Simulation summary

PBEsol on HSE06 geometries run on diamond cubic Si [Fd-3m], Al on Si's site next to a vacancy of Si, charge -1, spin 1, about D3d symmetry, nucleus: Si with 4 Si at 2.35 to 2.36 Å, 3.96 Å from the atom with the most spin, mean of 12 alike (remark: the ground state is unsure; the isotropic part lacks core polarization) finished: isotropic ²⁹Si hyperfine coupling a = -3.25 MHz, axial ²⁹Si hyperfine coupling b (A∥ = a + 2b) = -1.36 MHz